According to r2SCAN-D4//ωB97X-D3(BJ), the gas-phase formation of GeHF3 and H2 from GeH2F2 and HF by protonolysis (remark: the same calculation in ωB97M-V missed its lab check on activation energies) has an enthalpy barrier at 298 K with respect to the free reactants on the singlet potential energy surface of 112.5 kJ mol⁻¹.